Simulation summary

Calculations on the reaction O-[C3H9Si]* + AlHMe2 → O-AlHMe* + [C3H9Si]Me (AlHMe2 = hydridodimethylaluminium) at a full inhibitor layer of (dimethylamino)trimethylsilane (bound by SiMe3(NMe2) + H* → SiC3H9* + C2H7N; 0.7 per nm²) on SiOCH model surface of methylated a-SiO2 (2.8 Si-CH3/nm², 1.4 OH/nm²) (cell footprint 1.45 nm²) with ωB97M-V//r2SCAN+rVV10 (remark: not checked against measurements; one patch of a glass that a learned potential made; the slab may have a lower form) yield a transition-state energy (relative to the separated reactants) of 0.45 eV, an activation barrier (from the adsorbed state) of 1.37 eV, a reaction energy (from the separated reactants to the adsorbed products) of -0.78 eV and a reaction energy (from the separated reactants to the separated products) of -0.34 eV.

With rev-vdW-DF2//r2SCAN+rVV10, we obtain for the reaction [C4H9S]* + Ru(acac)2(CO)2 → [C4H9S]Ru(acac)2(CO)* + CO (Ru(acac)2(CO)2 = bis(acetylacetonato)dicarbonylruthenium) at a full inhibitor layer of butanethiol (bound by BuSH → C4H9S* + ½ H2; 5.6 per nm²), less one molecule per cell, on bare TiN(100) (1.78 nm² cell) (remark: not checked against measurements; a higher saddle may lie on the way; a structure isn't fully relaxed; from a constrained structure, not a true saddle; the products lie above the transition state; the reference layer relaxed to a lower form) a transition-state energy (relative to the separated reactants) of 3.05 eV.

With optB88-vdW//r2SCAN+rVV10, we obtain for the reaction MoCl5 → MoCl4* + Cl* at a full inhibitor layer of aniline (bound by aniline → C6H6N* + ½ H2; 3.5 per nm²), less one molecule per cell, on W(110), with half a layer of O in threefold hollows (2×1) (1.70 nm² cell) (remark: not checked against measurements; an unconfirmed saddle; its electronic state is in doubt) a transition-state energy (relative to the separated reactants) of -1.71 eV and an activation barrier (from the adsorbed state) of 0.48 eV.

Calculations on the reaction MoO2Cl2 → MoO2Cl* + Cl* at a full inhibitor layer of (dimethylamino)trimethylsilane (bound by SiMe3(NMe2) + F* → C2H6N* + SiC3H9F; 2.5 per nm²), less one molecule per cell, on F-terminated amorphous HfO2 (6.7 F nm⁻²) (cell footprint 1.19 nm²) with rev-vdW-DF2//r2SCAN+rVV10 (remark: not checked against measurements; one patch of a glass that a learned potential made; the slab has a lower form) yield a transition-state energy (relative to the separated reactants) of -0.22 eV, an activation barrier (from the adsorbed state) of 0.85 eV, a shift of the transition-state energy by the inhibitor (inhibited less uninhibited surface, each at its best site) of 0.32 eV and a reaction energy (from the separated reactants to the adsorbed products) of -0.68 eV.

Calculations on the reaction [C7H5O2]* + HfCl4 → Cl* + [C7H5O2]HfCl3* at a full inhibitor layer of benzoic acid (bound by PhCOOH → C7H5O2* + ½ H2; 5.4 per nm²) on clean (111) facet of Cu (cell footprint 1.48 nm²) with r2SCAN+rVV10 (remark: not checked against measurements; an inhibitor lifts off the surface, over an unknown barrier; from a constrained structure, not a true saddle; includes a rearrangement of the surface; the top may be a constrained point on the way into the layer) yield a transition-state energy (relative to the separated reactants) of 1.35 eV.

Calculations on the reaction [C4H9S]* + CoCp2 → C5H5* + [C4H9S]Co(C5H5) (CoCp2 = bis(cyclopentadienyl)cobalt) at a full inhibitor layer of butanethiol (bound by BuSH → C4H9S* + ½ H2; 5.7 per nm²), less one molecule per cell, on clean (0001) facet of Ru (cell footprint 1.57 nm²) with rev-vdW-DF2//r2SCAN+rVV10 (remark: not checked against measurements; from a constrained structure, not a true saddle; the true top may be higher) yield a transition-state energy (relative to the separated reactants) of 1.52 eV and an activation barrier (from the adsorbed state) of 1.98 eV.

With rev-vdW-DF2//r2SCAN+rVV10, we obtain for the reaction [C8H18O3P]* + Mo(CO)6 → [C8H18O3P]Mo(CO)5* + CO at a full inhibitor layer of octylphosphonic acid (bound by OctPO3H2 + NH2* → PC8H18O3* + NH3; 4.3 per nm²) on a-Si3N4 with an areal density of 4.3 per nm² for NH2 and 4.3 per nm² for NH (cell footprint 1.16 nm²) (remark: not checked against measurements; from a constrained structure, not a true saddle; its edge-sharing tetrahedra may be unusually reactive; one patch of a glass that a learned potential made; the slab has a lower form) a transition-state energy (relative to the separated reactants) of 4.32 eV and an activation barrier (from the adsorbed state) of 4.71 eV.

With rev-vdW-DF2//r2SCAN+rVV10, we obtain for the reaction O-[C8H11O2Si]* + MoO2Cl2 → O-MoOCl2(O[C8H11O2Si])* at a full inhibitor layer of trimethoxy(phenyl)silane (bound by SiPh(OMe)3 + H* → SiC8H11O2* + CH4O; 1.8 per nm²) on a-Al2O3 (7.2 OH/nm²) (cell footprint 1.11 nm²) (remark: not checked against measurements; a higher saddle may lie on the way; an unconfirmed saddle; one patch of a glass that a learned potential made; the slab has a lower form) a transition-state energy (relative to the separated reactants) of -0.29 eV and an activation barrier (from the adsorbed state) of 0.24 eV.